* CaF2 (space group Fm-3m), Y on Ca's site next to a vacancy of F, charge 0, atom: Y with 7 F at 2.29 to 2.50 Å, part of the defect: r2SCAN ΔSCF (remark: such values missed their lab check, which had only other elements) initial-state contribution to the Y 3d core-level shift relative to substitutional Y on the Ca site in charge state +1 -1.25 eV